{"compound": "AgTiF6", "space_group": "P-1", "method": "r²SCAN", "net magnetization per magnetic atom after relaxation of the spin directions [Bohr magnetons]": 0.00}
{"compound": "SrTi3O4", "space_group": "P-1", "method": "r²SCAN+U", "ΔHf [eV per atom]": -2.7}
{"compound": "dolomite-type SrMg(CO3)2", "method": "HSE06", "calculated Eg (direct) [eV]": 7.27}
{"compound": "MgZnTe2", "space_group": "P-4m2", "system": "light: 520, lifetime: 1, gap: G0W0, bands: semilocal", "method": "a photovoltaic cell's simulation (drift-diffusion, with G0W0's gap and AMSET on r²SCAN's bands)", "PCE under a 520 nm laser [%]": 0.00}
{"compound": "Fe6TeO12", "space_group": "R-3", "system": "(0001) surface", "method": "r²SCAN", "ionization potential (IP) [eV]": 6.8}
{"compound": "MoIrAl3", "space_group": "P-62m", "method": "the learned potential PET-MAD, at its own relaxed structure and not DFT's", "MLIP-relaxed volume [Å³/atom]": 14.87, "formation energy from a machine learning potential at its own optimized geometries [eV per atom]": -0.543, "formation energy with respect to competing phases, with relaxations and energies from the same ML interatomic potential [meV/atom]": 109}
{"compound": "NiSc2Ti3N6", "space_group": "C2/m", "method": "r²SCAN", "remark": "the magnetic order is undecided", "maximum local magnetic moment [Bohr magnetons]": 0.82, "magnetization [T]": 0.08, "unsigned degree of spin polarisation at EF [%]": 38, "energy by which FM order is favored over the best competing order [meV per magnetic atom]": 0.0}
{"compound": "Fe3O4", "space_group": "P41", "method": "r²SCAN+U", "ΔHf [eV per atom]": -1.7, "experimental value": "Fe3O4 (Fd-3m): formation enthalpy -1118.4 kJ/mol"}
{"compound": "Na2SeI6", "space_group": "Fddd", "method": "HSE06", "calculated Eg (direct) [eV]": 2.07, "calculated Eg^SOC [eV]": 1.88}
{"compound": "Cr3GaC", "space_group": "Pm-3m", "system": "double counting: fixed, bands: pbesol, kelvin: 600", "method": "PBEsol+DMFT at 600 K with a fixed double counting, paramagnetic", "band gap of the paramagnetic state from DMFT [eV]": 0.0, "ratio of the DMFT effective mass to the band mass": 3.20, "Sommerfeld coefficient γ per formula unit from DMFT [mJ/(mol K²)]": 51.6, "maximum persistent local moment μ_loc (one Cartesian component, paramagnetic DMFT) [Bohr magnetons]": 1.61, "largest DMFT instantaneous on-site magnetic moment (z component) [Bohr magnetons]": 2.53}
{"compound": "Mn3SiO8", "space_group": "C2/m", "method": "r²SCAN+U", "elastic shear modulus [GPa]": 147, "modulus of elasticity [GPa]": 372}
{"compound": "Lu2RuO6", "space_group": "P-1", "method": "HSE06", "net magnetic moment μ [μB per atom]": 0.0}